Relaxed structures from a DFT study of As on Ga's site near the interface of pseudomorphic In0.5Ga0.5As on InP(001)

They can include metastable forms and reference structures, such as a clean host or a free molecule. Learned potentials proposed many of the starting structures, and made any amorphous part.

A periodic cell (As57Ga23In72P40, charge +1, net moment 1 μB), relaxed in r2SCAN:
192
Lattice="11.8138 0 0 0 11.8138 0 0 0 35.5036" pbc="T T T"
As 4.365 1.579 0.758
As 10.272 1.579 0.758
As 1.524 4.344 0.756
As 7.432 4.343 0.759
As 4.365 7.487 0.757
As 10.274 7.486 0.755
As 1.525 10.249 0.756
As 7.43 10.255 0.757
In 5.897 0.011 2.195
In 11.808 0.009 2.188
Ga 2.942 2.961 2.229
Ga 8.85 2.959 2.232
In 5.9 5.917 2.189
In 11.807 5.915 2.189
Ga 2.944 8.868 2.23
Ga 8.854 8.873 2.223
As 1.59 1.467 3.675
As 7.502 1.463 3.68
As 4.29 4.464 3.668
As 10.201 4.463 3.671
As 1.591 7.375 3.677
As 7.498 7.387 3.666
As 4.285 10.371 3.676
As 10.205 10.365 3.671
In 5.892 2.966 5.114
In 11.796 2.958 5.119
Ga 8.848 5.928 5.139
In 5.897 8.882 5.116
In 11.805 8.875 5.123
Ga 2.938 0.011 5.163
Ga 8.858 0.001 5.16
Ga 2.942 5.915 5.155
As 4.305 1.494 6.598
As 10.184 1.517 6.604
As 1.569 4.436 6.597
As 7.472 4.465 6.573
As 4.307 7.409 6.592
As 10.214 7.404 6.604
As 1.56 10.351 6.623
As 7.456 10.369 6.608
Ga 8.784 8.844 8.034
In 5.967 0.129 8.122
In 11.801 0.074 8.071
Ga 8.745 2.95 8.073
Ga 2.948 2.97 8.054
In 5.884 5.914 8.062
In 11.797 5.909 8.077
Ga 2.965 8.886 8.064
As 1.619 1.481 9.544
As 4.31 4.425 9.528
As 10.185 4.425 9.509
As 1.64 7.356 9.511
As 7.503 7.361 9.538
As 10.235 10.285 9.492
As 4.334 10.38 9.502
As 7.633 1.437 9.607
In 5.965 2.917 10.91
In 5.892 8.852 10.945
In 11.809 2.963 10.952
Ga 2.968 5.886 11.011
Ga 8.879 5.89 11.022
In 0.058 8.802 10.998
Ga 2.974 11.796 11.018
As 9.681 10.994 11.818
As 4.34 1.497 12.433
As 10.23 1.506 12.512
As 1.576 4.425 12.473
As 7.46 4.444 12.454
As 4.329 7.381 12.47
As 10.231 7.366 12.482
As 1.589 10.351 12.478
As 7.455 10.264 12.563
Ga 2.97 2.95 13.906
Ga 8.789 2.987 13.94
Ga 2.962 8.864 13.914
In 0.047 0.023 14.034
In 5.891 0.07 13.987
In 0.006 5.9 13.98
In 5.899 5.901 13.973
Ga 8.843 8.771 14.01
As 1.655 1.52 15.442
As 7.515 1.506 15.44
As 4.303 4.398 15.407
As 10.22 4.38 15.406
As 1.61 7.414 15.405
As 4.333 10.3 15.398
As 10.22 10.296 15.418
As 7.493 7.346 15.472
Ga 2.953 5.904 16.848
In 0.012 2.945 16.926
In 5.9 2.957 16.93
Ga 8.873 5.863 16.883
In 0.012 8.851 16.927
In 5.91 8.853 16.935
Ga 2.987 11.799 16.861
Ga 8.878 11.792 16.866
As 4.376 1.372 18.348
As 10.281 1.371 18.337
As 1.544 4.532 18.337
As 4.363 7.277 18.338
As 10.28 7.273 18.337
As 1.556 10.431 18.334
As 7.451 10.432 18.343
As 7.45 4.507 18.358
In 8.868 2.935 19.916
In 2.953 2.95 19.903
In 2.957 8.853 19.908
In 8.866 8.851 19.903
In 0.006 5.903 19.959
In 5.909 5.904 19.956
In 0.011 11.806 19.951
In 5.916 11.809 19.963
P 1.473 1.497 21.398
P 7.383 1.49 21.409
P 4.438 4.403 21.397
P 10.347 4.402 21.399
P 1.473 7.403 21.402
P 7.379 7.404 21.398
P 4.439 10.309 21.399
P 10.35 10.308 21.393
In 0.003 2.949 22.905
In 5.908 2.951 22.905
In 2.957 5.902 22.865
In 8.862 5.902 22.863
In 0.002 8.857 22.905
In 5.91 8.857 22.905
In 2.956 11.81 22.863
In 8.868 11.804 22.867
P 4.425 1.466 24.351
P 10.334 1.466 24.352
P 1.484 4.435 24.352
P 7.39 4.436 24.351
P 4.426 7.373 24.352
P 10.332 7.373 24.351
P 1.484 10.343 24.351
P 7.392 10.34 24.353
In 2.954 2.951 25.832
In 8.861 2.951 25.831
In 0.001 5.905 25.832
In 5.908 5.905 25.833
In 2.954 8.859 25.831
In 8.862 8.856 25.833
In 0.002 11.812 25.834
In 5.908 11.812 25.831
P 1.475 1.476 27.303
P 7.381 1.476 27.302
P 4.431 4.43 27.302
P 10.338 4.43 27.301
P 1.474 7.383 27.301
P 7.381 7.383 27.303
P 4.431 10.337 27.301
P 10.338 10.336 27.302
In 2.953 0 28.78
In 8.86 0 28.78
In 5.906 2.954 28.779
In 11.813 2.954 28.779
In 2.952 5.907 28.78
In 8.86 5.906 28.78
In -0.001 8.86 28.779
In 5.906 8.861 28.779
P 4.422 1.487 30.252
P 10.328 1.487 30.251
P 1.48 4.424 30.251
P 7.386 4.424 30.252
P 4.422 7.394 30.251
P 10.329 7.394 30.252
P 1.48 10.331 30.252
P 7.387 10.331 30.252
In 5.904 0.003 31.706
In 11.811 0.003 31.706
In 2.95 2.956 31.748
In 8.857 2.956 31.747
In 5.904 5.91 31.706
In 11.811 5.909 31.706
In 2.951 8.863 31.747
In 8.857 8.863 31.747
P 1.465 1.457 33.204
P 7.372 1.459 33.203
P 4.431 4.459 33.203
P 10.338 4.459 33.203
P 1.466 7.364 33.202
P 7.372 7.364 33.204
P 4.432 10.366 33.203
P 10.338 10.366 33.203
In 11.809 8.865 34.649
In 2.949 0.005 34.706
In 8.854 0.007 34.705
In 5.901 2.959 34.653
In 11.807 2.958 34.652
In 2.949 5.912 34.706
In 8.855 5.911 34.706
In 5.902 8.866 34.652

A periodic cell (As57Ga23In72P40, charge +2), relaxed in HSE06:
192
Lattice="11.8138 0 0 0 11.8138 0 0 0 35.5036" pbc="T T T"
As 4.374 1.569 0.742
As 10.285 1.572 0.746
As 1.53 4.344 0.747
As 7.438 4.344 0.742
As 4.374 7.477 0.747
As 10.28 7.476 0.742
As 7.433 10.248 0.746
As 1.53 10.252 0.742
In 0.005 0.006 2.17
In 5.899 0.001 2.17
Ga 2.956 2.957 2.207
Ga 8.861 2.961 2.206
In 5.907 5.908 2.17
In 11.811 5.913 2.17
Ga 2.948 8.864 2.207
Ga 8.856 8.86 2.206
As 1.605 1.461 3.673
As 7.503 1.462 3.659
As 4.31 4.452 3.67
As 10.214 4.461 3.674
As 1.594 7.369 3.669
As 7.504 7.36 3.674
As 4.299 10.36 3.673
As 10.215 10.359 3.659
Ga 8.859 0.004 5.117
In 0.013 2.971 5.094
In 5.912 2.954 5.097
Ga 2.952 5.91 5.134
In 5.891 8.85 5.094
In 11.806 8.866 5.097
Ga 2.952 0.004 5.153
Ga 8.859 5.91 5.154
As 4.339 1.492 6.615
As 10.234 1.485 6.581
As 1.588 4.433 6.605
As 7.486 4.411 6.622
As 4.316 7.388 6.605
As 10.232 7.41 6.622
As 1.565 10.329 6.614
As 7.484 10.336 6.581
Ga 8.927 2.974 8.04
Ga 8.791 8.846 8.04
In 0.026 0.065 8.053
Ga 2.967 2.969 8.054
In 0.007 5.916 8.064
In 5.897 5.905 8.064
Ga 2.937 8.852 8.053
In 5.878 11.756 8.053
As 1.617 1.493 9.542
As 7.49 1.472 9.548
As 4.324 4.423 9.544
As 10.226 4.443 9.545
As 1.58 7.397 9.544
As 7.491 7.378 9.545
As 4.287 10.327 9.543
As 10.229 10.347 9.548
Ga 2.952 0.003 11.009
As 8.858 0.002 11.018
In 0.028 2.98 10.973
Ga 2.952 5.91 11.001
Ga 8.859 5.91 11.009
In 5.875 8.84 10.973
In 5.88 2.974 11.076
In 0.024 8.846 11.076
As 4.298 1.467 12.492
As 10.24 1.462 12.486
As 1.578 4.449 12.492
As 7.485 4.463 12.487
As 4.326 7.372 12.493
As 10.233 7.358 12.487
As 1.605 10.354 12.492
As 7.477 10.357 12.487
Ga 2.942 2.966 13.944
Ga 2.962 8.855 13.944
In 5.878 0.061 14.025
Ga 8.796 2.977 13.96
In 0.007 5.908 14.008
In 5.896 5.912 14.008
Ga 8.922 8.843 13.96
In 0.026 11.76 14.025
As 1.582 1.522 15.421
As 4.303 4.401 15.43
As 10.222 4.387 15.414
As 1.6 7.419 15.43
As 7.496 7.433 15.414
As 4.321 10.299 15.421
As 7.5 1.513 15.451
As 10.217 10.307 15.451
Ga 2.952 0.004 16.862
Ga 8.859 0.003 16.897
Ga 2.952 5.91 16.877
Ga 8.859 5.91 16.86
In 5.892 2.969 16.961
In 11.808 2.955 16.957
In 0.011 8.852 16.961
In 5.91 8.865 16.957
As 4.358 1.381 18.352
As 10.272 1.384 18.364
As 1.538 4.531 18.355
As 7.448 4.538 18.35
As 4.366 7.289 18.355
As 10.27 7.282 18.35
As 1.546 10.44 18.352
As 7.445 10.437 18.364
In 2.949 2.957 19.927
In 8.856 2.962 19.928
In 2.955 8.864 19.927
In 8.862 8.859 19.928
In 0.004 0.001 19.974
In 5.9 0.006 19.974
In 5.906 5.913 19.973
In 11.811 5.908 19.973
P 1.469 1.502 21.41
P 7.373 1.504 21.406
P 4.436 4.412 21.405
P 10.341 4.412 21.41
P 1.468 7.409 21.405
P 7.377 7.408 21.41
P 4.434 10.319 21.41
P 10.345 10.316 21.406
In 2.952 0.004 22.878
In 8.859 0.004 22.872
In 5.904 2.958 22.914
In 11.812 2.957 22.914
In 2.952 5.91 22.874
In 8.859 5.91 22.878
In 0 8.863 22.914
In 5.906 8.864 22.914
P 4.423 1.473 24.356
P 10.329 1.472 24.354
P 1.481 4.441 24.354
P 7.387 4.441 24.356
P 4.423 7.379 24.354
P 10.331 7.38 24.356
P 1.481 10.347 24.356
P 7.389 10.349 24.354
In 5.906 0.004 25.835
In 11.812 0.003 25.835
In 2.952 2.957 25.834
In 8.859 2.956 25.834
In -0.001 5.91 25.835
In 5.905 5.911 25.835
In 2.953 8.863 25.834
In 8.859 8.864 25.834
P 1.474 1.48 27.3
P 7.381 1.48 27.301
P 4.43 4.434 27.301
P 10.337 4.433 27.3
P 1.474 7.387 27.301
P 7.381 7.387 27.3
P 4.43 10.341 27.3
P 10.337 10.341 27.301
In 2.952 0.004 28.775
In 8.859 0.003 28.774
In 5.906 2.957 28.774
In 11.813 2.957 28.774
In 2.952 5.91 28.774
In 8.859 5.91 28.774
In 5.905 8.864 28.774
In 11.812 8.864 28.774
P 4.424 1.487 30.246
P 10.331 1.487 30.245
P 1.481 4.427 30.246
P 7.387 4.426 30.246
P 4.424 7.394 30.246
P 10.331 7.394 30.246
P 1.48 10.333 30.246
P 7.387 10.333 30.245
In 5.906 0.003 31.695
In 11.812 0.004 31.695
In 2.953 2.957 31.732
In 8.86 2.956 31.732
In -0.001 5.911 31.695
In 5.905 5.91 31.695
In 2.952 8.863 31.732
In 8.859 8.864 31.732
P 1.47 1.459 33.192
P 7.378 1.457 33.194
P 4.434 4.455 33.194
P 10.342 4.455 33.192
P 1.47 7.365 33.194
P 7.376 7.366 33.192
P 4.435 10.362 33.192
P 10.34 10.363 33.194
In 0 2.958 34.633
In 5.907 2.956 34.633
In 5.904 8.863 34.633
In 11.811 8.865 34.633
In 2.952 0.004 34.68
In 8.859 0.004 34.687
In 2.952 5.91 34.685
In 8.859 5.91 34.68

A periodic cell (As57Ga23In72P40, charge +1, net moment 1 μB), relaxed in HSE06:
192
Lattice="11.8138 0 0 0 11.8138 0 0 0 35.5036" pbc="T T T"
As 4.375 1.567 0.74
As 10.283 1.565 0.738
As 1.531 4.342 0.74
As 7.437 4.342 0.74
As 4.375 7.473 0.74
As 10.283 7.473 0.74
As 1.531 10.248 0.74
As 7.437 10.25 0.738
In 0 0.001 2.173
In 5.906 0 2.173
Ga 2.954 2.955 2.208
Ga 8.861 2.952 2.205
In 0.001 5.908 2.173
In 5.906 5.907 2.173
Ga 2.953 8.86 2.208
Ga 8.859 8.862 2.205
As 1.597 1.46 3.663
As 7.504 1.46 3.663
As 4.309 4.449 3.665
As 10.217 4.445 3.661
As 1.597 7.366 3.665
As 7.503 7.369 3.661
As 4.309 10.354 3.663
As 10.216 10.355 3.663
Ga 2.953 0 5.135
Ga 8.86 0 5.131
In 0.004 2.957 5.107
In 5.907 2.953 5.106
Ga 2.953 5.907 5.139
Ga 8.86 5.907 5.127
In 0 8.861 5.106
In 5.902 8.857 5.107
As 4.322 1.482 6.599
As 10.229 1.48 6.596
As 1.585 4.428 6.601
As 7.486 4.436 6.593
As 4.322 7.387 6.601
As 10.235 7.378 6.593
As 1.585 10.332 6.598
As 7.491 10.335 6.596
Ga 8.886 2.985 8.033
Ga 8.834 8.829 8.032
In 0.019 0.024 8.057
Ga 2.956 2.957 8.056
In 0.004 5.908 8.071
In 5.902 5.906 8.071
Ga 2.951 8.857 8.056
In 5.887 11.79 8.057
As 1.6 1.483 9.543
As 7.446 1.545 9.506
As 4.311 4.428 9.537
As 10.222 4.433 9.543
As 1.595 7.386 9.537
As 7.498 7.382 9.543
As 4.306 10.331 9.543
As 10.274 10.269 9.506
Ga 2.953 0 11.007
As 8.86 0.001 11.008
In 0.012 2.966 10.996
Ga 2.953 5.907 11
Ga 8.86 5.907 11.009
In 5.894 8.848 10.995
In 5.875 2.985 11.054
In 0.032 8.829 11.054
As 4.31 1.464 12.489
As 10.249 1.49 12.536
As 1.583 4.444 12.488
As 7.486 4.457 12.49
As 4.324 7.37 12.488
As 10.234 7.357 12.49
As 7.471 10.325 12.535
As 1.596 10.35 12.489
Ga 2.947 2.958 13.938
Ga 2.959 8.857 13.938
In 5.885 0.038 14.019
Ga 8.819 2.983 13.966
In 0.006 5.902 14
In 5.9 5.913 14
Ga 8.901 8.832 13.966
In 0.022 11.777 14.02
As 1.594 1.513 15.43
As 7.501 1.512 15.448
As 4.306 4.4 15.428
As 10.22 4.4 15.435
As 1.6 7.415 15.428
As 7.5 7.415 15.434
As 4.312 10.302 15.43
As 10.219 10.303 15.448
Ga 2.953 0.001 16.87
Ga 8.86 0.001 16.886
In 11.812 2.952 16.947
Ga 2.953 5.907 16.87
Ga 8.86 5.908 16.877
In 5.908 8.863 16.947
In 5.897 2.963 16.952
In 0.009 8.852 16.952
As 4.363 1.38 18.359
As 10.274 1.381 18.363
As 1.539 4.528 18.357
As 7.446 4.529 18.361
As 4.367 7.287 18.356
As 10.273 7.287 18.361
As 1.543 10.435 18.359
As 7.446 10.434 18.363
In 2.951 2.955 19.923
In 8.858 2.954 19.926
In 2.955 8.86 19.923
In 8.861 8.861 19.926
In 5.904 0.003 19.971
In 0 5.906 19.97
In 5.905 5.91 19.97
In 0.002 11.813 19.971
P 1.47 1.499 21.412
P 7.375 1.499 21.412
P 4.435 4.41 21.41
P 10.343 4.409 21.412
P 1.47 7.406 21.41
P 7.377 7.406 21.412
P 4.436 10.316 21.411
P 10.344 10.316 21.412
In 2.953 0.001 22.873
In 8.86 0.001 22.873
In -0.001 2.954 22.911
In 5.905 2.955 22.911
In 2.953 5.908 22.873
In 8.86 5.908 22.873
In 0 8.86 22.911
In 5.907 8.862 22.911
P 4.424 1.471 24.357
P 10.331 1.47 24.357
P 1.481 4.438 24.356
P 7.388 4.439 24.357
P 4.424 7.377 24.356
P 10.331 7.377 24.357
P 1.482 10.345 24.357
P 7.389 10.345 24.357
In -0.001 0.001 25.833
In 5.906 0.001 25.833
In 2.953 2.955 25.833
In 8.859 2.954 25.833
In -0.001 5.908 25.833
In 5.906 5.908 25.833
In 2.953 8.861 25.833
In 8.86 8.861 25.833
P 1.474 1.478 27.3
P 7.382 1.478 27.301
P 4.431 4.431 27.3
P 10.338 4.431 27.3
P 1.475 7.385 27.3
P 7.382 7.385 27.3
P 4.431 10.338 27.3
P 10.338 10.338 27.301
In 2.953 0.001 28.774
In 8.86 0.001 28.774
In -0.001 2.954 28.773
In 5.906 2.954 28.773
In 2.953 5.908 28.774
In 8.86 5.908 28.774
In -0.001 8.861 28.773
In 5.906 8.861 28.773
P 4.424 1.485 30.244
P 10.331 1.485 30.244
P 1.481 4.424 30.244
P 7.388 4.424 30.244
P 4.425 7.392 30.244
P 10.331 7.391 30.244
P 1.481 10.331 30.244
P 7.388 10.331 30.244
In 0 0.001 31.696
In 5.906 0.001 31.696
In 2.953 2.954 31.733
In 8.86 2.955 31.733
In -0.001 5.908 31.696
In 5.906 5.908 31.696
In 2.953 8.861 31.733
In 8.86 8.861 31.733
P 1.471 1.456 33.19
P 7.377 1.457 33.189
P 4.435 4.452 33.19
P 10.342 4.453 33.19
P 1.47 7.363 33.19
P 7.377 7.363 33.19
P 4.435 10.36 33.19
P 10.343 10.359 33.189
In 0 2.954 34.636
In 5.906 2.954 34.636
In 0 8.861 34.636
In 5.906 8.861 34.636
In 2.953 0.001 34.684
In 8.86 0.001 34.682
In 2.953 5.908 34.684
In 8.86 5.908 34.684

A periodic cell (As57Ga23In72P40), relaxed in HSE06:
192
Lattice="11.8138 0 0 0 11.8138 0 0 0 35.5036" pbc="T T T"
As 4.375 1.567 0.738
As 10.28 1.559 0.729
As 1.532 4.343 0.732
As 7.435 4.342 0.738
As 4.374 7.471 0.732
As 10.285 7.472 0.738
As 1.53 10.248 0.738
As 7.44 10.255 0.729
In 5.91 0.001 2.176
In 11.809 -0.001 2.176
Ga 8.858 2.945 2.203
Ga 2.95 2.956 2.21
In 0.003 5.905 2.178
In 5.903 5.909 2.177
Ga 2.956 8.858 2.21
Ga 8.861 8.869 2.204
As 10.219 4.431 3.646
As 7.5 7.382 3.646
As 1.589 1.463 3.654
As 7.502 1.46 3.666
As 4.306 4.448 3.661
As 1.599 7.366 3.661
As 4.316 10.351 3.654
As 10.217 10.354 3.666
Ga 2.953 0 5.12
Ga 8.86 0 5.145
In 11.808 2.947 5.12
In 5.901 2.954 5.118
Ga 2.953 5.907 5.145
Ga 8.86 5.906 5.096
In 0.005 8.86 5.118
In 5.911 8.867 5.12
As 4.305 1.476 6.586
As 10.222 1.477 6.61
As 1.58 4.426 6.598
As 7.484 4.463 6.565
As 10.236 7.349 6.564
As 4.326 7.388 6.598
As 1.6 10.338 6.586
As 7.497 10.336 6.61
Ga 8.847 3.001 8.023
Ga 8.872 8.812 8.021
In 5.897 0.014 8.065
Ga 2.944 2.948 8.06
In 0.001 5.905 8.079
In 5.904 5.908 8.079
Ga 2.961 8.866 8.06
In 0.008 11.799 8.065
As 1.581 1.476 9.544
As 7.421 1.603 9.477
As 4.297 4.434 9.533
As 10.216 4.426 9.541
As 1.608 7.38 9.532
As 7.503 7.388 9.54
As 10.297 10.209 9.476
As 4.323 10.338 9.544
Ga 2.953 0.001 11.005
As 8.861 0.002 11.002
In 5.873 2.995 11.031
In 11.807 2.955 11.021
Ga 2.953 5.908 10.999
Ga 8.86 5.908 11.008
In 0.033 8.82 11.03
In 5.913 8.861 11.019
As 4.32 1.465 12.486
As 1.585 4.442 12.484
As 7.486 4.456 12.493
As 4.321 7.374 12.484
As 10.234 7.36 12.493
As 1.585 10.351 12.485
As 10.247 1.514 12.581
As 7.473 10.305 12.577
Ga 2.951 2.953 13.932
Ga 2.955 8.863 13.931
In 5.89 0.02 14.014
Ga 8.839 2.997 13.978
In 0.003 5.898 13.993
In 5.903 5.919 13.993
Ga 8.881 8.821 13.976
In 0.016 11.797 14.015
As 1.605 1.508 15.44
As 7.501 1.514 15.446
As 4.309 4.402 15.427
As 1.598 7.415 15.427
As 4.302 10.309 15.439
As 10.219 10.303 15.446
As 10.218 4.418 15.459
As 7.502 7.399 15.457
Ga 2.954 0.001 16.879
Ga 8.86 0.001 16.876
In 0.002 2.951 16.938
In 5.899 2.961 16.944
Ga 2.953 5.908 16.864
Ga 8.86 5.909 16.899
In 0.007 8.856 16.944
In 5.904 8.865 16.938
As 4.366 1.383 18.368
As 10.276 1.382 18.363
As 1.54 4.528 18.359
As 7.444 4.522 18.375
As 4.367 7.288 18.359
As 10.276 7.295 18.375
As 1.54 10.433 18.367
As 7.444 10.434 18.363
In 8.86 2.949 19.925
In 2.951 2.957 19.921
In 2.955 8.859 19.92
In 8.86 8.867 19.926
In -0.001 0 19.968
In 5.907 0.003 19.968
In 0.003 5.907 19.968
In 5.904 5.91 19.968
P 1.47 1.5 21.414
P 7.377 1.497 21.42
P 4.434 4.411 21.416
P 10.344 4.409 21.415
P 1.472 7.405 21.416
P 7.376 7.407 21.415
P 4.437 10.316 21.414
P 10.343 10.319 21.42
In 2.953 0.001 22.87
In 8.86 0.001 22.876
In 0 2.954 22.91
In 5.906 2.955 22.909
In 2.953 5.908 22.874
In 8.86 5.908 22.87
In 0.001 8.861 22.909
In 5.906 8.862 22.91
P 4.424 1.47 24.359
P 10.332 1.471 24.361
P 1.482 4.438 24.36
P 7.389 4.439 24.359
P 4.425 7.378 24.36
P 10.331 7.377 24.359
P 1.482 10.345 24.359
P 7.388 10.345 24.361
In 0 0 25.833
In 5.906 0.001 25.833
In 2.953 2.954 25.832
In 8.86 2.955 25.832
In -0.001 5.907 25.832
In 5.907 5.908 25.832
In 2.953 8.861 25.832
In 8.86 8.861 25.832
P 1.475 1.477 27.301
P 7.382 1.478 27.301
P 4.431 4.431 27.301
P 10.338 4.431 27.301
P 1.475 7.384 27.301
P 7.382 7.384 27.301
P 4.431 10.338 27.301
P 10.338 10.338 27.301
In 2.953 0.001 28.773
In 8.86 0.001 28.775
In -0.001 2.954 28.774
In 5.906 2.954 28.774
In 2.953 5.907 28.775
In 8.86 5.907 28.773
In 0 8.861 28.774
In 5.907 8.861 28.773
P 4.424 1.484 30.242
P 10.332 1.484 30.243
P 1.481 4.423 30.243
P 7.388 4.424 30.242
P 4.425 7.391 30.243
P 10.332 7.391 30.242
P 1.482 10.33 30.242
P 7.388 10.33 30.243
In 0.001 0 31.697
In 5.905 0.001 31.697
In 2.953 2.953 31.734
In 8.86 2.955 31.733
In 5.907 5.908 31.697
In 11.812 5.907 31.697
In 2.953 8.862 31.734
In 8.86 8.859 31.733
P 1.471 1.455 33.188
P 7.375 1.458 33.184
P 4.436 4.452 33.185
P 10.341 4.452 33.188
P 1.47 7.363 33.185
P 7.378 7.362 33.188
P 4.435 10.36 33.188
P 10.345 10.356 33.184
In 5.905 2.954 34.638
In 11.813 2.953 34.638
In 0.001 8.86 34.638
In 5.907 8.861 34.638
In 2.953 0 34.689
In 8.86 0 34.675
In 2.953 5.907 34.682
In 8.86 5.907 34.689

A periodic cell (As57Ga23In72P40, charge -1, net moment 1 μB), relaxed in HSE06:
192
Lattice="11.8138 0 0 0 11.8138 0 0 0 35.5036" pbc="T T T"
As 10.285 1.542 0.72
As 4.379 1.559 0.736
As 1.536 4.336 0.726
As 7.437 4.332 0.734
As 4.376 7.461 0.725
As 10.289 7.465 0.735
As 1.533 10.24 0.736
As 7.445 10.25 0.722
Ga 2.953 2.949 2.212
Ga 8.861 2.924 2.196
In 0.009 5.896 2.18
In 5.903 5.899 2.178
Ga 2.959 8.847 2.209
Ga 8.867 8.867 2.203
In 0 11.804 2.183
In 5.916 11.806 2.178
As 10.229 4.401 3.624
As 7.501 7.38 3.63
As 4.322 10.338 3.644
As 1.597 1.455 3.653
As 7.505 1.451 3.665
As 4.309 4.437 3.661
As 1.606 7.357 3.659
As 10.223 10.344 3.668
In 0 2.934 5.13
In 5.902 2.943 5.128
Ga 8.867 5.885 5.054
In 0.018 8.854 5.129
In 5.912 8.856 5.122
Ga 2.967 11.804 5.12
Ga 2.957 5.897 5.152
Ga 8.863 11.806 5.153
As 7.484 4.481 6.537
As 10.249 7.296 6.516
As 4.316 1.458 6.595
As 10.229 1.466 6.614
As 1.589 4.412 6.604
As 4.329 7.378 6.602
As 1.619 10.338 6.582
As 7.506 10.312 6.606
Ga 8.858 3.032 7.993
Ga 8.883 8.733 7.979
Ga 2.943 2.926 8.079
In 0.012 5.9 8.087
In 5.904 5.896 8.091
Ga 2.974 8.867 8.072
In 5.909 11.797 8.081
In 11.81 11.762 8.08
As 7.419 1.655 9.425
As 10.268 10.137 9.393
As 4.303 4.416 9.545
As 10.226 4.423 9.543
As 1.612 7.385 9.539
As 7.491 7.382 9.542
As 1.56 1.467 9.555
As 4.339 10.322 9.57
As 9.106 0.301 10.706
Ga 2.951 0.002 11.008
Ga 2.979 5.928 11.003
Ga 8.863 5.911 11.005
In 11.809 8.822 11.014
In -0.001 2.969 11.061
In 5.881 2.984 11.066
In 5.991 8.918 11.084
As 4.333 1.441 12.506
As 1.615 4.468 12.488
As 7.489 4.469 12.512
As 4.338 7.41 12.476
As 10.218 7.364 12.506
As 1.553 10.362 12.477
As 7.626 10.418 12.467
As 10.235 1.619 12.641
Ga 2.961 2.954 13.931
Ga 2.95 8.885 13.921
Ga 8.806 8.852 13.942
In 11.79 0.014 14.002
Ga 8.85 3.051 14.043
In 0.006 5.911 13.987
In 5.898 5.941 13.994
In 5.964 11.768 13.959
As 1.601 1.51 15.435
As 7.487 1.52 15.447
As 4.311 4.411 15.432
As 1.598 7.431 15.427
As 4.309 10.331 15.425
As 10.202 10.301 15.435
As 10.225 4.473 15.507
As 7.503 7.402 15.474
Ga 2.959 0.013 16.866
Ga 8.86 0.013 16.861
In 0.005 2.959 16.933
In 5.898 2.962 16.942
Ga 2.951 5.92 16.858
Ga 8.857 5.941 16.932
In -0.001 8.877 16.929
In 5.895 8.876 16.923
As 4.361 1.394 18.375
As 10.275 1.389 18.363
As 1.54 4.538 18.363
As 7.441 4.525 18.386
As 4.365 7.298 18.361
As 10.282 7.326 18.397
As 1.543 10.443 18.363
As 7.44 10.445 18.359
In 2.948 2.967 19.919
In 8.859 2.952 19.923
In 2.95 8.866 19.914
In 8.853 8.889 19.928
In 0 0.006 19.959
In 5.906 0.009 19.961
In 0.002 5.916 19.966
In 5.9 5.916 19.965
P 1.467 1.506 21.418
P 7.376 1.499 21.425
P 4.432 4.418 21.423
P 10.343 4.414 21.418
P 1.472 7.412 21.422
P 7.374 7.415 21.418
P 4.435 10.322 21.416
P 10.343 10.333 21.427
In 2.951 0.006 22.865
In 8.858 0.008 22.878
In 5.905 2.959 22.906
In 11.811 2.959 22.907
In 2.951 5.914 22.873
In 8.858 5.913 22.864
In 5.903 8.867 22.907
In 11.811 8.867 22.906
P 4.423 1.473 24.36
P 10.332 1.477 24.367
P 1.48 4.441 24.363
P 7.388 4.442 24.36
P 4.424 7.382 24.364
P 10.33 7.38 24.36
P 1.482 10.349 24.361
P 7.387 10.347 24.365
In -0.001 0.003 25.831
In 5.904 0.003 25.831
In 2.952 2.956 25.83
In 8.858 2.959 25.831
In 5.906 5.91 25.83
In 11.811 5.91 25.83
In 2.951 8.864 25.83
In 8.859 8.862 25.83
P 1.475 1.478 27.302
P 7.382 1.478 27.302
P 4.431 4.431 27.301
P 10.338 4.432 27.302
P 1.475 7.385 27.302
P 7.382 7.384 27.302
P 4.431 10.338 27.302
P 10.338 10.338 27.302
In 2.953 0 28.772
In 8.859 0 28.774
In -0.001 2.953 28.772
In 5.905 2.953 28.773
In 2.952 5.907 28.774
In 8.859 5.907 28.772
In -0.001 8.86 28.773
In 5.906 8.86 28.772
P 4.425 1.482 30.241
P 10.333 1.482 30.242
P 1.482 4.421 30.242
P 7.389 4.422 30.241
P 4.426 7.389 30.242
P 10.332 7.387 30.24
P 1.484 10.328 30.241
P 7.389 10.327 30.242
In 2.952 2.949 31.733
In 8.86 2.953 31.733
In 5.908 5.904 31.697
In 11.812 5.903 31.697
In 2.954 8.858 31.734
In 8.86 8.854 31.732
In 0.002 11.81 31.696
In 5.905 11.81 31.696
P 1.473 1.45 33.185
P 7.376 1.454 33.179
P 4.438 4.445 33.18
P 10.343 4.447 33.186
P 1.472 7.358 33.181
P 7.38 7.356 33.186
P 10.348 10.348 33.177
P 4.437 10.354 33.186
In 0 2.947 34.639
In 5.906 2.948 34.638
In 0.003 8.854 34.639
In 5.909 8.855 34.639
In 2.954 5.9 34.679
In 8.861 5.901 34.692
In 2.954 11.808 34.691
In 8.863 11.806 34.669
